DFT results

With OFR2, we obtain for AuZr2As4 (P-4m2) a cell volume per atom of 19 Å3/atom. Calculations on Al2Ga2Sb3P7 (Imm2) with DFT-r2SCAN yield a cell volume per atom of 24 Å3/atom. Calculations on B5NAs4 (Imm2) with DFT-HSE06 yield a cell volume per atom of 12 Å3/atom. With r2SCAN+SOC, we obtain for NbMo7 (Im-3m) a cell volume per atom of 16 Å3/atom. Calculations on Sc2BaSnO6 (R3) with MACE-MPA-0 (machine-learned potential) yield a cell volume per atom of 14 Å3/atom. With r2SCAN+D3(BJ), we obtain for SnTiNb2S8 (P-1) (+1.5% uniaxial strain along [001]) a cell volume per atom of 21 Å3/atom. With DFT-PBEsol, we obtain for Co4Ca2B4ON (Cmmm) a cell volume per atom of 10 Å3/atom. With PET-MAD-S 1.6 (machine-learned potential), we obtain for In2Au4SbBi (Fmmm) a cell volume per atom of 24 Å3/atom. Calculations on Mg4ZnSe2Te3 (I-4m2) with DFT-PBEsol yield a cell volume per atom of 29 Å3/atom. With DFT-HSE06, we obtain for Al3Cr (I4/mmm) a cell volume per atom of 15 Å3/atom. Calculations on InSe (C2/m) (-4.5% uniaxial strain along [001]) with rVV10 (remark: doubtful: it relaxed to a cell whose proportions differ from the given one's by over 8%) yield a cell volume per atom of 27 Å3/atom. With DFT-HSE06, we obtain for Pb2SnSi (R3m) a cell volume per atom of 34 Å3/atom. With DFT-r2SCAN, we obtain for AlMoV4 (P4/mmm) (at 4 GPa) a cell volume per atom of 14 Å3/atom. With PET-MAD-S 1.6 (machine-learned potential), we obtain for IrCo3Nb4 (I4/mmm) (-4.5% uniaxial strain along [110]) a cell volume per atom of 14 Å3/atom. Calculations on CsLiTeBrCl5 (P1) with PET-OMAD-S (machine-learned potential) yield a cell volume per atom of 33 Å3/atom. Calculations on MnLaGe (P4/nmm) with DFT-HSE06 (remark: doubtful) yield a cell volume per atom of 24 Å3/atom.